{"formula": "tetragonal Be₂SiS₄", "sg": "I4̄2m", "xc": "GW (G₀W₀@r²SCAN)", "theoretical band gap [eV]": 4.49}
{"formula": "trigonal Zn(IO₃)(NO₃)", "sg": "P3", "xc": "r²SCAN+rVV10", "theoretical band gap [eV]": 3.28}
{"formula": "rhombohedral RbLaO₂", "sg": "R3̄m", "xc": "HSE06 hybrid DFT", "theoretical band gap [eV]": 4.85}
{"formula": "cubic ZnNiTe", "sg": "F4̄3m", "xc": "r²SCAN+rVV10", "theoretical band gap [eV]": 0.00}
{"formula": "rhombohedral KZn₄As₃", "sg": "R3̄m", "xc": "HSE06 hybrid DFT", "theoretical band gap [eV]": 0.69}
{"formula": "Ti2PoO6", "sg": "P-31m", "xc": "HSE06 hybrid DFT", "theoretical band gap [eV]": 2.46}
{"formula": "monoclinic Cs₂ThO₃", "sg": "C2/m", "xc": "HSE06 hybrid DFT", "theoretical band gap [eV]": 4.38}
{"formula": "TlGaCr2O8", "sg": "C2/m", "xc": "HSE06 hybrid DFT", "theoretical band gap [eV]": 3.38}
{"formula": "Na2CoAlO4", "sg": "P2/m", "xc": "HSE06 hybrid DFT", "theoretical band gap [eV]": 4.28}
{"formula": "orthorhombic BiAuO₂", "sg": "Cmcm", "xc": "G0W0 with spin-orbit coupling", "theoretical band gap [eV]": 0.98}
{"formula": "HgZn(AsO4)(OH)", "sg": "Pnma", "xc": "DD-r²SCANH with spin-orbit coupling", "theoretical band gap [eV]": 4.34}
{"formula": "orthorhombic LaTh₂NiSi", "sg": "Amm2", "xc": "r2SCAN meta-GGA", "theoretical band gap [eV]": 0.00}
{"formula": "zinc blende LiF", "sg": "F4̄3m", "xc": "r²SCAN+rVV10", "theoretical band gap [eV]": 8.63, "measured": "LiF (NaCl structure, Fm-3m): band gap = 13.6 eV"}
{"formula": "PrLuO₃ perovskite", "xc": "HSE06 hybrid DFT", "remark": "4f levels left out", "theoretical band gap [eV]": 6.17}
{"formula": "orthorhombic Li₃H₂F", "sg": "Cmcm", "xc": "DD-r²SCANH", "theoretical band gap [eV]": 5.53}
{"formula": "orthorhombic Na₂CuAs", "sg": "Cmcm", "xc": "r²SCAN+rVV10", "theoretical band gap [eV]": 0.83}